Calculated properties

Q: What does HSE12s give for MoRh$_2$Ti$_3$ (P4/mmm, no. 123)?
A: The average DOS within approximately ±0.2 eV of the Fermi level is 0.473 states/eV per atom.

Q: What does HSE06 give for the (10-11) surface of AlB2-type TaB2 (P6/mmm) (4.1 Å film)?
A: The average DOS within approximately ±0.2 eV of the Fermi level is 0.189 states/eV per atom.

Q: What does LDA give for the (0001) surface of Cu$_2$Mg$_4$Zn (R$\bar{3}$m, no. 166) (21.1 Å thick)?
A: The average DOS within approximately ±0.2 eV of the Fermi level is 0.360 states/eV per atom.

Q: What does PBEsol give for MgPSn (R$\bar{3}$m, no. 166)?
A: The average DOS within approximately ±0.2 eV of the Fermi level is 0.042 states/eV per atom.

Q: What does LDA give for lithium-intercalated graphite (C$_6$Li)?
A: The average DOS within approximately ±0.2 eV of the Fermi level is 0.160 states/eV per atom.

Q: What does r2SCAN+SOC give for Zr3Se4 (C2/m)?
A: The average DOS within approximately ±0.2 eV of the Fermi level is 0.533 states/eV per atom.

Task: estimate the MS-PBEl result for the (101) surface of CrCuAl (P4/nmm) (8.3 Å film).
Answer: average DOS within approximately ±0.2 eV of the Fermi level 0.611 states/eV per atom

Task: estimate the r2SCAN result for the (1 0 0) surface of BaGaMgSn$_2$ (I$\bar{4}$m2, no. 119) (4.7 Å thick).
Answer: average DOS within approximately ±0.2 eV of the Fermi level 0.881 states/eV per atom

Task: estimate the HSE06 result for the (110) surface of WMo2Co2 (I4mm) (4.4 Å film).
Answer: average DOS within approximately ±0.2 eV of the Fermi level 0.529 states/eV per atom, electron spin polarization in an energy window around E$_F$ -21.51 % and highest spin moment of any atom 1.818 μB

Task: estimate the HSE06 result for the (1 0 0) surface of Ge$_2$LaPdSi (I4mm, no. 107) (11.1 Å thick).
Answer: average DOS within approximately ±0.2 eV of the Fermi level 0.332 states/eV per atom

Q: What does r2SCAN give for a (001) film of Au$_2$Ge$_2$Sr$_3$ (~14 Å thick, indexed on the ordered crystal's axes, outermost Sr replaced by Ca)?
A: The average DOS within approximately ±0.2 eV of the Fermi level is 0.794 states/eV per atom.

Task: estimate the HSE06 result for the (11$\bar{2}$0) surface of AuC$_2$CuV$_4$ (P$\bar{6}$m2, no. 187) (5.8 Å thick).
Answer: average DOS within approximately ±0.2 eV of the Fermi level 0.503 states/eV per atom

Q: What does BLYP give for the (11$\bar{2}$0) surface of As$_2$TiZr (R3m, no. 160) (7.3 Å thick)?
A: The average DOS within approximately ±0.2 eV of the Fermi level is 0.628 states/eV per atom.

Q: What does HSE12s give for Pd$_7$Sc$_3$ (C2/m, no. 12)?
A: The average DOS within approximately ±0.2 eV of the Fermi level is 0.262 states/eV per atom.

Task: estimate the r2SCAN result for a (110) film of MgTaPt2 (about 12 Å thick, with Cd for the outermost Mg).
Answer: average DOS within approximately ±0.2 eV of the Fermi level 0.561 states/eV per atom

Task: estimate the vdW-DF2 result for a (100) film of Y2Pd2In (about 8 Å thick, with Pt for the outermost Pd).
Answer: average DOS within approximately ±0.2 eV of the Fermi level 0.728 states/eV per atom